| Compound | Space group | Theory | Computed energy band gap [eV] | measured |
|---|---|---|---|---|
| Na2SeO4 | #70 | PBE0@PBE | 6.0 | - |
| CsCl-type CsBr | Pm-3m | HSE06@PBE | 5.5 | band gap 7.3 eV (CsCl type, mostly low-temperature values) |